Computed values

HSE06@PBE run on calcium molybdenum oxide, (001) slab, thickness of about 8 Å, with substitution of the outermost O by S finished: ionisation energy = 7.11 eV
SCAN run on Na14Mn2O9 [P-3], neutral Na vacancy (site 1 of 3), 25-atom cell finished: net μ_spin per cell = 9 Bohr magnetons, largest local magnetic moment (spin contribution) = 4.360 Bohr magnetons